Computed values

With hybrid DFT (HSE06), we obtain for Si on the Al site neighboring an Al vacancy defect (SiAl–VAl) in corundum (aluminium oxide) (charge 0, spin 1, about C1 symmetry, nucleus: Al with 6 O at 1.82 to 2.00 Å, 1.94 Å from the atom with the most spin) (remark: the isotropic part lacks core polarization) a ²⁷Al principal hyperfine constant Aii (smallest in magnitude) of -10.7 MHz, an intermediate-magnitude principal component of A(²⁷Al) of -12.4 MHz and a principal ²⁷Al hyperfine coupling of largest magnitude of -12.7 MHz.